Crystal & Case & Functional & Remark & Result \\
\hline
silicon (100) (clean p(2×2) asymmetric-dimer starting surface, HBr uptake 3.4 nm⁻²) & recoil ejection of SiBr from the surface, 19.03 eV center-of-mass recoil of SiBr along the outward normal, with its Si atom 2.07 Å below the highest atom and 3 Si-Si bonds to the substrate, cell area 1.18 nm², T = 0 K, one trajectory & r²SCAN molecular dynamics & - & PE gain (t = 9.03 fs) 0.93 eV; PE gain (t = 18.41 fs) 2.67 eV; PE gain (t = 28.05 fs) 4.40 eV; PE gain (t = 38.02 fs) 5.59 eV; PE gain (t = 50.14 fs) 6.62 eV; PE gain (t = 61 fs) 7.48 eV \\
reconstructed adsorbate-free β-Si3N4(0001) & one impact of a neutral 25 eV H atom, target at 0 K, bombarded at normal incidence, line of incidence 1.78 Å from N (0.8 Å below the surface) and 0.46 Å from Si (1.9 Å below), depth zero at the highest host atom, negative on the vacuum side & r²SCAN molecular dynamics & one trajectory, not a mean & PE gain (t = 0.1 fs) -0.06 eV; PE gain (t = 1 fs) -0.09 eV; PE gain (t = 1.9 fs) 0.02 eV; PE gain (t = 2.9 fs) 0.78 eV; PE gain (t = 3.8 fs) 8.66 eV; PE gain (t = 4.4 fs) 16.57 eV \\